Simulation summary

* clean Si(001) 2×1, reaction SiH4(g) → SiH3* + H* (dissociative adsorption) at neighbouring atoms of two dimers in one row (bare Si and bare Si), 2.36 nm² surface cell: r2SCAN+rVV10 (remark: a state with two lone dangling bonds may have a lower, spin-polarized form) ZPE(product) − ZPE(separated reactants) 0.06 eV